Simulation summary

| Compound | Case | Theory | Remark | Bader charge of Ne [e] | Largest displacement of an atom of the glass [Å] | Strain energy of the glass [eV] |
|---|---|---|---|---|---|---|
| MgSiO3 glass | one Ne atom, at rest in the lowest-energy site of one cell, centered 2.51 Å from the nearest atom of the pristine glass, shortest contact Ne–O 2.68 Å | r²SCAN+rVV10 | a learned potential made the glass | -0.04 | 0.18 | 0.03 |